Simulation summary

r2SCAN gives Ag3Pd2Sn [C2] a volume of 17.1 Å³ per atom. LAK predicts that cubic RbNiF3 [Pm-3m] has a magnetization M of 0.00 Bohr magnetons per atom. Experimentally, RbNiF3 (6H, P63/mmc) has a saturation moment per atom of 0.152 μB. MGGAC predicts that BaAuZn2Ga [I4mm] has a theoretical band gap Eg of 0.00 eV. HSE06 predicts that Ca2Pt2Al [Immm] has a theoretical band gap Eg of 0.00 eV. SOGGA predicts that Hg3Zn5S5Se3 [P3m1] (-1% biaxial strain in the (0001) plane) has a strain energy per atom of 1.588 meV/atom and an avg. in-plane stress (+ = tension) of -1.080 GPa. LDA predicts that CrPd8 [I4/mmm] (spins ferromagnetic) has a theoretical band gap Eg of 0.00 eV. r2SCAN gives BaRu2Ge2 [Fddd] (ε_biax = +1.5% in the (010) plane) a lattice constant a of 6.575 angstrom, a cell parameter along the b axis of 10.45 angstrom, a c-axis lattice parameter of 12.81 angstrom, a crystal density of 7.316 g/cm3, a mean NN distance of 2.615 angstrom and a minimum first-shell distance around Ba of 3.389 angstrom. PBE0 gives magnesium titanium trioxide [P4mm] (using the MgHfO3 cell parameters) a theoretical minimum direct band gap of 5.590 eV. Measurements on unstrained MgTiO3 (geikielite, R-3) find a band gap of 3.7 eV.